DFT results

1. hexagonal CaCu2Au3 (space group #191), on the lattice of CaCu2Zn3: DFT-r2SCAN mean distance to the nearest neighbour 2.617 Å, mean distance from the Au site to its 8 nearest neighbours 2.574 Å
2. tetragonal TaAs (space group #109), +1.5% shear strain between [001] and [110]: DFT-r2SCAN mean distance to the nearest neighbour 2.604 Å, shortest distance from Ta to its first shell of neighbours 2.604 Å, longest distance from Ta to its first shell of neighbours 2.622 Å
3. triclinic K2SnSe3 (space group #2), -1.5% biaxial strain in the (001) plane, other dimensions held: DFT-r2SCAN mean distance to the nearest neighbour 2.776 Å, shortest distance from Se to its first shell of neighbours 2.471 Å, longest distance from Se to its first shell of neighbours 2.619 Å
4. rhombohedral PdRuF6 (space group #148), +1% biaxial strain in the (0001) plane, other dimensions held: DFT-r2SCAN mean distance to the nearest neighbour 1.956 Å, shortest distance from Pd to its first shell of neighbours 2.162 Å, longest distance from Pd to its first shell of neighbours 2.162 Å
5. tetragonal FeRh2In (space group #123), -4.5% uniaxial strain along [100], other dimensions held: DFT-r2SCAN mean distance to the nearest neighbour 2.609 Å, shortest distance from In to its first shell of neighbours 2.736 Å, longest distance from In to its first shell of neighbours 3.135 Å
6. 2H-WS2, +3.38% shear strain between [11-20] and [0001]: HSE06+D3 mean distance to the nearest neighbour 2.390 Å, shortest distance from S to its first shell of neighbours 2.390 Å, longest distance from S to its first shell of neighbours 2.392 Å
7. monoclinic ordered Hf0.5Zr0.5SSe (space group #12), on the lattice of HfVS2Se2: r2SCAN+rVV10 mean distance to the nearest neighbour 2.553 Å, mean distance from the Zr site to its 6 nearest neighbours 2.597 Å
8. rhombohedral In2Al5P3As4 (space group #160), on the lattice of In2Ga5P3As4: DFT-r2SCAN mean distance to the nearest neighbour 2.442 Å, mean distance from the Al site to its 4 nearest neighbours 2.449 Å
9. cubic HgTe (space group #216), -1.5% uniaxial strain along [110], other dimensions held: DFT-r2SCAN mean distance to the nearest neighbour 2.834 Å, shortest distance from Te to its first shell of neighbours 2.834 Å, longest distance from Te to its first shell of neighbours 2.836 Å
10. rhombohedral ordered Cd0.5Zn0.5Se0.5Te0.5 (space group #160), +1.6% biaxial strain in the (10-10) plane, other dimensions held: DFT-r2SCAN mean distance to the nearest neighbour 2.575 Å, shortest distance from Se to its first shell of neighbours 2.474 Å, longest distance from Se to its first shell of neighbours 2.690 Å
11. triclinic TeSe3O (space group #1), +2% biaxial strain in the (010) plane, other dimensions held: DFT-HSE06 mean distance to the nearest neighbour 2.159 Å
12. tetragonal Ni2PdIn (space group #123), on the lattice of Ni2AuIn: DFT-r2SCAN mean distance to the nearest neighbour 2.687 Å, mean distance from the Pd site to its 12 nearest neighbours 2.735 Å
13. orthorhombic HZnOF (space group #62), +3% shear strain between [100] and [010]: DFT-HSE06 mean distance to the nearest neighbour 1.459 Å, shortest distance from F to its first shell of neighbours 1.881 Å, longest distance from F to its first shell of neighbours 1.881 Å
14. orthorhombic Pb2SrS3 (space group #71), on the lattice of Ba2SrS3: DFT-HSE06 mean distance to the nearest neighbour 3.137 Å, mean distance from the Pb site to its 6 nearest neighbours 3.144 Å
15. tetragonal Ru2Cu (space group #139), on the lattice of Ru2Pt: DFT-r2SCAN mean distance to the nearest neighbour 2.630 Å, mean distance from the Cu site to its 12 nearest neighbours 2.755 Å
16. trigonal ordered Sr0.5Ca0.5AuGa (space group #164), +1.5% uniaxial strain along [1-100], other dimensions held: DFT-r2SCAN mean distance to the nearest neighbour 2.860 Å, shortest distance from Au to its first shell of neighbours 2.652 Å, longest distance from Au to its first shell of neighbours 2.679 Å
17. rhombohedral ordered Mg0.5Zn0.5O (space group #166), +1.6% uniaxial strain along [0001], other dimensions held: DFT-r2SCAN mean distance to the nearest neighbour 2.121 Å, shortest distance from Mg to its first shell of neighbours 2.104 Å, longest distance from Mg to its first shell of neighbours 2.120 Å
18. rhombohedral La2TiTe (space group #166), on the lattice of La2IrTe: DFT-PBEsol mean distance to the nearest neighbour 3.074 Å, mean distance from the Ti site to its 6 nearest neighbours 3.069 Å
19. trigonal CsAgSnCl6 (space group #149), +2.25% shear strain between [11-20] and [1-100]: DFT-r2SCAN mean distance to the nearest neighbour 2.601 Å, shortest distance from Ag to its first shell of neighbours 2.737 Å, longest distance from Ag to its first shell of neighbours 2.771 Å
20. orthorhombic Pt3GeSi2 (space group #21), on the lattice of Pt3PdSi2: DFT-PBEsol mean distance to the nearest neighbour 2.449 Å, mean distance from the Ge site to its 4 nearest neighbours 2.491 Å
21. hexagonal NiCu2Sn2 (space group #187), +2.4% shear strain between [1-100] and [0001]: DFT-r2SCAN mean distance to the nearest neighbour 2.507 Å, shortest distance from Cu to its first shell of neighbours 2.518 Å, longest distance from Cu to its first shell of neighbours 2.816 Å
22. Mg2Zn3Se4Te (space group R3m), -3.6% uniaxial strain along [1-100], other dimensions held: DFT-HSE06 mean distance to the nearest neighbour 2.491 Å, shortest distance from Se to its first shell of neighbours 2.448 Å, longest distance from Se to its first shell of neighbours 2.554 Å
23. tetragonal TiZrGe (space group #129), on the lattice of TiVGe: DFT-r2SCAN mean distance to the nearest neighbour 2.459 Å, mean distance from the Zr site to its 8 nearest neighbours 2.625 Å
24. orthorhombic GaBNAs (space group #26), on the lattice of GaBNP: DFT-r2SCAN mean distance to the nearest neighbour 1.790 Å, mean distance from the As site to its 2 nearest neighbours 2.055 Å
25. tetragonal InBi (space group #129), +2.25% shear strain between [100] and [001]: DFT-PBEsol mean distance to the nearest neighbour 3.114 Å, shortest distance from In to its first shell of neighbours 3.114 Å, longest distance from In to its first shell of neighbours 3.867 Å
26. HfZr3Cu2 (space group P4mm), on the lattice of HfZr3Au2: DFT-r2SCAN mean distance to the nearest neighbour 2.932 Å, mean distance from the Cu site to its 12 nearest neighbours 3.058 Å
27. trigonal GaSiO3 (space group #162), +0.75% shear strain between [0001] and [11-20]: DFT-r2SCAN mean distance to the nearest neighbour 1.801 Å, shortest distance from O to its first shell of neighbours 1.774 Å, longest distance from O to its first shell of neighbours 1.911 Å
28. ZnAsSe2S (space group P-1), on the lattice of ZnPSe2S: r2SCAN+D3(BJ) mean distance to the nearest neighbour 2.286 Å, mean distance from the As site to its 4 nearest neighbours 2.290 Å
29. monoclinic ordered In0.6Ga0.4P0.8Sb0.2 (space group #8), +1.5% shear strain between [100] and [010]: DFT-HSE06 mean distance to the nearest neighbour 2.451 Å, shortest distance from Sb to its first shell of neighbours 2.611 Å, longest distance from Sb to its first shell of neighbours 2.800 Å
30. Cr3Si-type Nb3Rh, +2% biaxial strain in the (111) plane, other dimensions held: DFT-r2SCAN mean distance to the nearest neighbour 2.681 Å, shortest distance from Rh to its first shell of neighbours 2.898 Å, longest distance from Rh to its first shell of neighbours 2.934 Å
31. tetragonal ordered In0.2Ga0.4Al0.4P (space group #119), on the lattice of InGa2Al2As5: DFT-r2SCAN mean distance to the nearest neighbour 2.478 Å, mean distance from the P site to its 4 nearest neighbours 2.495 Å
32. tetragonal LiSr2NSe (space group #123), on the lattice of LiSr2NTe: DFT-r2SCAN mean distance to the nearest neighbour 2.592 Å, mean distance from the Se site to its 12 nearest neighbours 3.511 Å